Computed values

crystal & space group & functional & result \\
\hline
NpLi₃N₃ & #221 & DFT-r2SCAN & formation enthalpy -1.08 eV atom⁻¹ \\
C₂₂H₁₂F₈N₆NiO₂ & #2 & r2SCAN+rVV10 shifted to the HSE06 gap & long-wavelength index of refraction 1.86; ε∞ 3.45; index of refraction n for 589 nm light 1.95; long-wavelength birefringence 0.548; birefringence value (Δn) at λ = 589 nm 0.691; Abbe coefficient 8.5 \\